Calculated properties

| Compound | Symmetry | experiment | Functional | Formation energy [eV/atom] |
|---|---|---|---|---|
| AgBiS2 | P3m1 | AgBiS2 (phase not stated): formation enthalpy -118.6 kJ/mol, or -0.3073 eV/atom (298 K, EMF) | r2SCAN | -0.31 |
| CuGaAlO2(PO4) | Cc, no. 9 | - | HSE06 | -2.21 |
| MgZr2TiN4 | P42/mmc, no. 131 | - | r2SCAN | -1.76 |
| Bi3Sc3Mo2Se10S3 | P312, no. 149 | - | HSE06+D3 | -1.03 |
| TiRh3Ga2 | P-3m1, no. 164 | - | r2SCAN | -0.85 |
| Al4B6O15 | P21, no. 4 | - | r2SCAN+rVV10 | -2.83 |
| Ca(BF4)2 | P21/c, no. 14 | - | r2SCAN | -3.45 |
| Mg4TeSe3 | P-3m1, no. 164 | - | r2SCAN+rVV10 | -1.32 |